compound; case; theory; remark; mean radius R_1 of the first coordination shell of Se [Å]; displacement of the Se atom from its ideal lattice site [Å]; mean undoped-host bond length at the substitution site [Å]
Se-doped 2H-MoS2 (P63/mmc) with 1% of S sites substituted (3.7×10²⁰ cm⁻³); bulk layered, fixed cell of the undoped crystal (r2SCAN+rVV10), periodic neutral dopants, 3m site; r2SCAN+rVV10; not checked against measurements; 2.522; 0.16; 2.405